Simulation summary

| Formula | Symmetry | Functional | Remark | E<sub>mix</sub> (ref. Cu<sub>2</sub>V<sub>2</sub>O<sub>7</sub> and Ni<sub>2</sub>V<sub>2</sub>O<sub>7</sub>, both C2/c) [meV atom⁻¹] |
|---|---|---|---|---|
| CuNiV<sub>2</sub>O<sub>7</sub> | Cc | PBEsol | doubtful: two programs disagree under PBEsol | -0.511 |